Calculations on a regular C-C bond with added NH (charge 0; 0.1 Å into the 4H-SiC from the interface at the Si face (0001) of 4H-SiC; nearest its centre are N at 0.9 Å, C at 0.9 Å and H at 1.2 Å) in a stack of SiO2/4H-SiC (polar faces, model 4) with PBEsol on HSE06 geometries (remark: atoms' shifts narrowly missed their lab check; one small model of the interface; a bond of the stack has broken; the named bond stays whole, and another breaks) yield a change in initial-state O 1s binding energy caused by the defect at one atom 2.7 Å from its centre of 0.12 eV, a change in initial-state O 1s binding energy caused by the defect at one atom 3.0 Å from its centre of -0.10 eV, a change in initial-state Si 2p binding energy caused by the defect at one atom 3.2 Å from its centre of -0.03 eV, a change in initial-state O 1s binding energy caused by the defect at one atom 3.2 Å from its centre of 0.03 eV, a change in initial-state Si 2p binding energy caused by the defect at one atom 3.3 Å from its centre of -0.03 eV and a change in initial-state O 1s binding energy caused by the defect at one atom 3.4 Å from its centre of 0.03 eV.
With GGA-PBEsol, we obtain for C diffusion along the Σ5 (210)[001] symmetric tilt grain boundary in bcc W (remark: the same calculation in r2SCAN missed its lab check) an interstitial C migration energy along [1-20] of 2.04 eV.
With ωB97M-V//r²SCAN+rVV10, we obtain for the ligand transfer F* + SiCl4 → Cl* + SiFCl3, which hands Cl to a top Ga atom (originally bonded to 3 F and 2 O) on fluorinated β-Ga2O3(010), θ(F) = 11.6 nm⁻² (1.37 nm² cell) (remark: not checked against measurements; the surface is metastable, as it has a lower form) an energy of the deepest well located, relative to the separated reactants of -1.68 eV.
Calculations on a Si vacancy near the Si(001)/pseudomorphic Ge interface (3.4 Å into the Si from interface 1, at a site bonded to 4 Si) with HISS (remark: one site in one model; a nearby site is lower; a lower state of another sort isn't counted; the defect moves or rebonds away from this site; the same calculation in HSE06 missed its lab check) yield a (-1/-2) charge transition level above the Ge VBM of 0.14 eV.
With r²SCAN, we obtain for polar orthorhombic (Pca21) ZrO2 with Mg on 6.25% of the cation sites and Mo on 6.25% of the cation sites (stress-free, one quasi-random Zr28Mg2Mo2O64 cell, single domain, axis 1 the long one and 3 along the polarization as counted from fluorite) (remark: not checked against measurements) an elastic stiffness constant C11 of 253 GPa, an elastic stiffness constant C22 of 346 GPa, an elastic stiffness constant C33 of 350 GPa, an elastic stiffness constant C23 of 105 GPa, an elastic stiffness constant C13 of 60 GPa and an elastic stiffness constant C12 of 88 GPa.
Calculations on near-interface Zn_Hf in an a-HfO2/a-In3GaZn2O8 stack (2.0 Å into the amorphous HfO2 from interface 1, at a site bonded to 8 O) with HSE (remark: one site in one model) yield a net magnetic moment (spin only) in charge state +1 of 1 μ_B, a closest-neighbor bond length of the Zn atom, to O, charge state +1 of 1.863 Å, a net atomic charge on the Zn atom from IAO population analysis, charge state +1 of 1.49 e and a largest local magnetic moment by Hirshfeld analysis, on O, charge state +1 of 0.47 μ_B.
With r²SCAN, we obtain for the point defect Au_{Mg} in MgO (magnesia) (space group Fm-3m) (charge +3, atom: Au with 6 O at 2.02 Å, part of the defect) a ground-state q_Bader(Au) of 1.50 e.
Calculations on a regular bond between Si and O near the interface of monoclinic HfO2(001) on non-crystalline SiO2 (0.6 Å into the amorphous SiO2 from interface 1, total charge 0, reaction: Si-O + HCl → Si-Cl + H-O) with HSE (remark: one path at one site in one model; the bonds that change differ from those named; an end point may not be fully relaxed; not checked against measurements) yield a forward activation energy of 2.18 eV, an Ea,rev of 0.82 eV and a ΔE_rxn of 1.36 eV.
Calculations on an In atom (neighbours O at 2.03, 2.11, 2.14, 2.20 and 2.22 Å; nearest metal In at 3.19 Å; 4.32 Å from the defect) at an O vacancy with one H 3.0 Å away (charge 0; as H on metal; the missing O was bonded to 1 In, 1 Ga and 1 Zn; the metals nearest to the vacant site are Zn at 1.7 Å, In at 2.1 Å, Ga at 2.5 Å, Zn at 3.2 Å and Zn at 3.5 Å) in amorphous InGaZnO4 (cooled at 270 K/ps) with HSE06 on r²SCAN geometries (remark: a learned potential made the glass; this form is never the stable one in HSE06) yield a local s spin magnetization inside the PAW sphere of 0.002 electrons, an on-site p spin magnetisation within the PAW radius of 0.001 electrons and an atomic d spin population ρd within the PAW radius of 0.001 electrons.
Calculations on a nearest-neighbor C_{Ge}–N_{Ge} pair in diamond-cubic germanium (net spin 1 μB at charge -2 and 0 μB at charge -3) with DD-r²SCAN + one-dimensional multiphonon theory with HSE06 coupling (remark: it has rearranged away from the named sites; one charge is never the lowest (negative U); depends on the cell's size; such values missed their lab check badly, and real capture can be far faster) yield a σn(T = 300 K) for direct multiphonon capture of an electron at a defect of charge -2 of 1.2e-16 cm².
Calculations on the aqueous conversion of [Ru(C5H7O2)(OH)3(H2O)] (octahedral, triplet, ligand bound by 2 carbonyl O) to [Ru(C5H7O2)(OH)3(H2O)] (octahedral, singlet, ligand bound by 2 carbonyl O) (ligand, in any protonation state: acetylacetonate) with PBE0-D3(BJ)/SMD//B3LYP-D4 with no outer waters (remark: not checked against measurements) yield a standard-state Gibbs free energy change (25 °C) of 31.2 kJ/mol.
Calculations on the reaction H2O(g) → O(surface) + H2(g) on Rh(111) surface carrying 1.3 adsorbed oxygen atoms per nm², with no termination before adsorption (0.75 nm² cell) with rev-vdW-DF2//r²SCAN+rVV10 (remark: r2SCAN+rVV10 missed its lab check; its electronic state is in doubt; r2SCAN+rVV10's magnetism here may be an artefact) yield a mean reaction energy between zero coverage and this coverage of 0.21 eV.
With HSE, we obtain for La-substituted wurtzite Zn0.67Mg0.33O (cation-site fraction 4.17%) with compensating cation vacancies (cation-site fraction 2.08%) (stress-free, one quasi-random Zn29Mg16La2O48 cell) (remark: not checked against measurements) a cell length a of 3.302 Å and a lattice parameter c of 5.148 Å.
With DD-PBE0 on HSE06 geometries, we obtain for a nearest-neighbor Mg_{Al}–Vac_{O} pair in theta-aluminium oxide (charge 0, spin 1/2, on the O site with 3 Al at a mean 1.83 Å and the Al site with 6 O at a mean 1.93 Å, about C1 symmetry, nucleus: O with 3 Al at 1.80 to 1.95 Å and 1 Mg at 2.10 Å, 4.24 Å from the atom with the most spin) (remark: this charge is never the stable one) a ¹⁷O isotropic hyperfine coupling constant of -15.1 MHz, an electron–nuclear dipolar coupling constant T for ¹⁷O (A∥ = A_iso + 2T) of -2.43 MHz, a nuclear quadrupole coupling constant of ¹⁷O of -2.18 MHz and a spin-up minus spin-down electron count in the atom's Voronoi cell of 0.017 electrons.
With TASK on r²SCAN geometries, we obtain for 4H-SiC (P63mc) with Bi on 0.781% of the C sites (3.8×10²⁰ cm⁻³) (periodic array of neutral dopants, site beside 4 Si (hexagonal), at the undoped r2SCAN lattice, site symmetry 3m, no spin-orbit coupling) (remark: not checked against measurements; another form is close in energy, and other methods may prefer it; its carriers are neither clearly free nor bound) a change in energy with doping of the lowest level split from the top of the valence band, for majority spin of -0.062 eV, a spectral wt. (lowest VB-edge sublevel, maj. spin) of 77 %, a dopant-induced shift ΔE of the second-lowest sublevel of the majority-spin valence-band edge of 0.566 eV and a spectral weight of the 2nd-lowest sublevel of the split VB edge for majority spin of 15 %.
Calculations on a single Nb atom adsorbed at an A-type, square-microfaceted step of Ir(111) with transition-state theory on PBEsol with r²SCAN+rVV10's prefactor (remark: the same calculation in r2SCAN+rVV10 missed its lab check on barriers; the prefactor is assumed, and may be tenfold off) yield a push-out rate per path for descending the step at 25 °C of 2.8 s⁻¹, a push-out rate per path for descending the step at 100 °C of 740 s⁻¹, a push-out rate per path for descending the step at 250 °C of 430000 s⁻¹ and a push-out rate per path for descending the step at 400 °C of 1.5e+07 s⁻¹.